Relaxed structures from a DFT study of pyridine adsorbed on bare GaSb(110)

They can include metastable forms and reference structures, such as a clean host or a free molecule. Learned potentials proposed many of the starting structures, and made any amorphous part.

A slab (C5Ga30H5NSb30), relaxed in r2SCAN+rVV10 with the first 24 atoms held:
71
Lattice="12.9496 0 0 0 12.209 0 0 0 30" pbc="T T F"
Sb 2.157 4.775 5.002
Sb 6.475 4.777 5
Sb 10.793 4.775 5.002
Sb 2.159 10.876 5
Sb 6.475 10.875 5.001
Sb 10.791 10.876 5
Ga 0 3.484 5.759
Ga 4.317 3.487 5.758
Ga 8.633 3.487 5.758
Ga 0 9.585 5.756
Ga 4.316 9.586 5.758
Ga 8.633 9.586 5.758
Sb 0 1.48 7.437
Sb 4.318 1.482 7.436
Sb 8.632 1.482 7.436
Ga 2.156 6.043 7.356
Ga 6.475 6.041 7.355
Ga 10.794 6.043 7.356
Sb 0 7.59 7.443
Sb 4.316 7.584 7.438
Sb 8.634 7.584 7.438
Ga 2.16 12.147 7.351
Ga 6.475 12.145 7.352
Ga 10.789 12.147 7.351
Ga 0.003 3.025 9.593
Ga 4.316 3.018 9.602
Ga 8.629 3.026 9.593
Sb 2.161 4.566 9.579
Sb 6.471 4.567 9.582
Sb 10.792 4.564 9.582
Ga 4.316 9.144 9.583
Ga 8.632 9.15 9.581
Ga 12.947 9.158 9.582
Sb 2.161 10.691 9.589
Sb 6.471 10.691 9.59
Sb 10.787 10.697 9.59
Sb 0.001 7.575 11.706
Sb 4.318 7.56 11.712
Sb 8.627 7.57 11.708
Sb 0.009 1.487 11.761
Sb 4.314 1.529 11.781
Sb 8.621 1.487 11.76
Ga 2.153 6.029 11.802
Ga 6.477 6.019 11.816
Ga 10.79 6.045 11.796
Ga 2.184 12.162 11.82
Ga 6.447 12.165 11.82
Ga 10.79 12.166 11.823
Ga -0.001 3.519 13.416
Ga 8.621 3.513 13.422
Ga 4.32 9.547 13.395
Ga 8.653 9.557 13.389
Ga 12.934 9.559 13.39
Ga 4.302 3.31 13.741
Sb 2.154 10.822 14.144
Sb 6.486 10.823 14.143
Sb 2.151 4.818 14.155
Sb 6.465 4.798 14.169
Sb 10.785 4.798 14.16
Sb 10.792 10.862 14.165
N 4.271 2.094 15.449
H 6.328 1.968 15.506
H 2.21 2.08 15.499
C 3.105 1.734 16.005
C 5.414 1.671 16.007
C 5.43 0.906 17.16
C 3.042 0.975 17.157
H 6.377 0.582 17.568
H 2.076 0.705 17.563
C 4.224 0.562 17.754
H 4.207 12.176 18.658

A slab (C5Ga30H5NSb30), relaxed in r2SCAN+rVV10 with the first 24 atoms held:
71
Lattice="12.9496 0 0 0 12.209 0 0 0 30" pbc="T T F"
Sb 2.157 4.775 5.002
Sb 6.475 4.777 5
Sb 10.793 4.775 5.002
Sb 2.159 10.876 5
Sb 6.475 10.875 5.001
Sb 10.791 10.876 5
Ga 0 3.484 5.759
Ga 4.317 3.487 5.758
Ga 8.633 3.487 5.758
Ga 0 9.585 5.756
Ga 4.316 9.586 5.758
Ga 8.633 9.586 5.758
Sb 0 1.48 7.437
Sb 4.318 1.482 7.436
Sb 8.632 1.482 7.436
Ga 2.156 6.043 7.356
Ga 6.475 6.041 7.355
Ga 10.794 6.043 7.356
Sb 0 7.59 7.443
Sb 4.316 7.584 7.438
Sb 8.634 7.584 7.438
Ga 2.16 12.147 7.351
Ga 6.475 12.145 7.352
Ga 10.789 12.147 7.351
Ga 0.001 3.009 9.618
Ga 4.311 3.02 9.595
Ga 8.639 3.02 9.595
Sb 2.155 4.561 9.578
Sb 6.475 4.552 9.576
Sb 10.796 4.561 9.578
Ga 0 9.153 9.584
Ga 4.319 9.162 9.571
Ga 8.632 9.162 9.572
Sb 2.155 10.7 9.595
Sb 6.475 10.701 9.588
Sb 10.795 10.7 9.595
Sb 0.001 7.561 11.701
Sb 4.327 7.567 11.682
Sb 8.625 7.567 11.682
Sb 0.001 1.535 11.825
Sb 4.308 1.485 11.765
Sb 8.644 1.485 11.765
Ga 2.169 6.038 11.789
Ga 6.476 6.026 11.788
Ga 10.783 6.037 11.79
Ga 2.135 12.161 11.837
Ga 6.476 12.161 11.827
Ga 10.817 12.162 11.837
Ga 4.313 3.508 13.43
Ga 8.641 3.507 13.431
Ga 0.001 9.54 13.391
Ga 4.355 9.532 13.378
Ga 8.595 9.531 13.378
Ga 0.003 3.376 13.744
Sb 2.18 4.843 14.14
Sb 10.774 4.841 14.141
Sb 2.192 10.786 14.142
Sb 10.758 10.785 14.141
Sb 6.477 4.797 14.162
Sb 6.476 10.851 14.167
H 12.945 0.511 14.816
N 0.005 2.411 15.601
C -0.001 1.083 15.734
H 0.013 4.25 16.542
C 0.008 3.179 16.705
C 12.946 0.463 16.973
H 12.94 11.591 17.02
C 0.007 2.634 17.973
C 0.001 1.249 18.111
H 0.01 3.288 18.834
H -0.001 0.795 19.095

A slab (C5Ga30H5NSb30), relaxed in r2SCAN+rVV10 with the first 24 atoms held:
71
Lattice="12.9496 0 0 0 12.209 0 0 0 30" pbc="T T F"
Sb 2.157 4.775 5.002
Sb 6.475 4.777 5
Sb 10.793 4.775 5.002
Sb 2.159 10.876 5
Sb 6.475 10.875 5.001
Sb 10.791 10.876 5
Ga 0 3.484 5.759
Ga 4.317 3.487 5.758
Ga 8.633 3.487 5.758
Ga 0 9.585 5.756
Ga 4.316 9.586 5.758
Ga 8.633 9.586 5.758
Sb 0 1.48 7.437
Sb 4.318 1.482 7.436
Sb 8.632 1.482 7.436
Ga 2.156 6.043 7.356
Ga 6.475 6.041 7.355
Ga 10.794 6.043 7.356
Sb 0 7.59 7.443
Sb 4.316 7.584 7.438
Sb 8.634 7.584 7.438
Ga 2.16 12.147 7.351
Ga 6.475 12.145 7.352
Ga 10.789 12.147 7.351
Ga 0.002 3.009 9.619
Ga 4.312 3.02 9.594
Ga 8.64 3.02 9.594
Sb 2.156 4.561 9.578
Sb 6.476 4.553 9.576
Sb 10.797 4.561 9.578
Ga 0.001 9.154 9.584
Ga 4.319 9.162 9.571
Ga 8.632 9.162 9.571
Sb 2.156 10.7 9.595
Sb 6.475 10.701 9.588
Sb 10.796 10.7 9.595
Sb 0.002 7.562 11.701
Sb 4.328 7.567 11.682
Sb 8.627 7.57 11.683
Sb 0.002 1.535 11.827
Sb 4.309 1.486 11.765
Sb 8.645 1.485 11.764
Ga 2.17 6.038 11.79
Ga 6.478 6.027 11.788
Ga 10.783 6.04 11.787
Ga 2.136 12.162 11.837
Ga 6.477 12.162 11.827
Ga 10.818 12.162 11.837
Ga 4.311 3.508 13.431
Ga 8.639 3.507 13.43
Ga 0.004 9.541 13.391
Ga 4.36 9.532 13.378
Ga 8.602 9.536 13.381
Ga 0 3.378 13.744
Sb 2.179 4.843 14.141
Sb 10.771 4.845 14.137
Sb 2.196 10.785 14.142
Sb 10.766 10.791 14.144
Sb 6.476 4.797 14.162
Sb 6.479 10.853 14.168
H 0.034 0.515 14.839
N -0.001 2.423 15.607
C 0.02 1.096 15.751
H 12.916 4.269 16.532
C 12.932 3.2 16.704
C 0.025 0.486 16.995
H 0.042 11.615 17.052
C 12.933 2.666 17.977
C 0.006 1.283 18.128
H 12.918 3.328 18.832
H 0.008 0.838 19.115

A slab (C5Ga30H5NSb30), relaxed in r2SCAN+rVV10 with the first 24 atoms held:
71
Lattice="12.9496 0 0 0 12.209 0 0 0 30" pbc="T T F"
Sb 2.157 4.775 5.002
Sb 6.475 4.777 5
Sb 10.793 4.775 5.002
Sb 2.159 10.876 5
Sb 6.475 10.875 5.001
Sb 10.791 10.876 5
Ga 0 3.484 5.759
Ga 4.317 3.487 5.758
Ga 8.633 3.487 5.758
Ga 0 9.585 5.756
Ga 4.316 9.586 5.758
Ga 8.633 9.586 5.758
Sb 0 1.48 7.437
Sb 4.318 1.482 7.436
Sb 8.632 1.482 7.436
Ga 2.156 6.043 7.356
Ga 6.475 6.041 7.355
Ga 10.794 6.043 7.356
Sb 0 7.59 7.443
Sb 4.316 7.584 7.438
Sb 8.634 7.584 7.438
Ga 2.16 12.147 7.351
Ga 6.475 12.145 7.352
Ga 10.789 12.147 7.351
Ga 0.003 3.026 9.595
Ga 4.314 3.023 9.6
Ga 8.632 3.026 9.589
Sb 2.159 4.57 9.582
Sb 6.475 4.566 9.58
Sb 10.79 4.566 9.583
Ga 4.318 9.146 9.582
Ga 0.001 9.152 9.586
Ga 8.637 9.151 9.581
Sb 2.162 10.692 9.589
Sb 6.474 10.692 9.59
Sb 10.794 10.695 9.589
Sb 8.632 1.483 11.75
Sb 0.001 7.563 11.707
Sb 4.325 7.568 11.711
Sb 8.639 7.587 11.72
Sb 0.008 1.49 11.764
Sb 4.311 1.497 11.774
Ga 2.166 6.028 11.812
Ga 6.49 6.038 11.799
Ga 10.789 6.034 11.808
Ga 2.163 12.146 11.832
Ga 6.465 12.156 11.828
Ga 10.796 12.156 11.829
Ga 0.014 3.502 13.445
Ga 8.641 3.5 13.414
Ga 12.921 9.546 13.39
Ga 4.321 9.554 13.397
Ga 8.639 9.577 13.409
Ga 4.308 3.47 13.514
Sb 2.139 10.803 14.145
Sb 2.155 4.826 14.185
Sb 6.491 4.806 14.156
Sb 10.794 4.791 14.175
Sb 6.473 10.851 14.165
Sb 10.793 10.865 14.174
H 4.169 0.629 15.405
C 3.976 1.496 16.027
H 1.845 1.204 16.052
H 6.044 2.053 16.252
C 2.673 1.815 16.402
C 5.016 2.285 16.506
N 2.362 2.843 17.189
C 4.705 3.365 17.324
C 3.371 3.6 17.631
H 5.479 4.013 17.715
H 3.094 4.437 18.264
